DFT results

[HSE] tetragonal MgLiNaSiTe4 [I-4]: net moment = 0.00 μB/atom